Calculated properties

Within DFT-LDA, BaCuGe3 (Fmm2) is found to have a volume of 20.1 Å³ per atom.
orthorhombic Au2CaSiS4 (Pmn2_1) was studied in r²SCAN+SOC, where its calculated smallest direct gap equals 2.373 eV.
Within GGA-PBEsol, ZrMo2O8 (C2/c) (-0.8% uniaxial strain along [010]) is found to have an energy relative to the unstrained cell of 0.137 meV/atom and a uniaxial stress, positive in tension of -0.439 GPa.
rhombohedral SrAg2Se2 (R-3m) was studied in B3LYP, where its calculated band gap equals 1.29 eV.